DFT results

| Crystal | Symmetry | Method | Calculated E<sub>gap</sub> [eV] |
|---|---|---|---|
| Sn<sub>2</sub>InAg<sub>8</sub> | C2/m | HSE03 | 0.00 |
| AgRbF<sub>6</sub> | R-3 | r2SCAN0 | 4.79 |
| double perovskite Ba2MgWO6 | Fm-3m | HSE06 | 4.37 |
| L12 SnPd<sub>3</sub> | Pm-3m | PBEsol | 0.00 |